{"compound": "KBaV₂O₆ (potassium barium vanadium oxide)", "space_group": "Fm-3m, no. 225", "system": "lattice parameters set to KBaTa₂O₆ values", "method": "GGA-PBEsol", "magnetic moment [μB per atom]": 0.0}
{"compound": "Hf2Mn3Fe", "space_group": "R-3m", "system": "-1% uniaxial strain along [0001]", "method": "GGA-PBEsol", "magnetic moment [μB per atom]": 0.6}
{"compound": "Co-Fe-Cu compound Co₂FeCu₇", "space_group": "Pm, no. 6", "method": "GGA-PBEsol", "magnetic moment [μB per atom]": 0.6}
{"compound": "MgCuZn₂O₄ (magnesium copper zinc oxide)", "space_group": "Pmm2, no. 25", "method": "rVV10", "magnetic moment [μB per atom]": 0.1}
{"compound": "Y2TiInN", "space_group": "P4/mmm", "system": "on the lattice of Y2HfInN", "method": "GGA-PBEsol", "magnetic moment [μB per atom]": 0.2}
{"compound": "Cd3HgMn2Te6", "space_group": "P3m1", "method": "r²SCAN+rVV10", "remark": "not the ground state", "magnetic moment [μB per atom]": 0.8}
{"compound": "MgPt2Ni", "space_group": "C2/m", "method": "r²SCAN+rVV10", "magnetic moment [μB per atom]": 0.3}
{"compound": "AgCuF6", "space_group": "R-3", "system": "+1.2% biaxial strain in the (11-20) plane", "method": "r²SCAN+D4", "magnetic moment [μB per atom]": 0.0}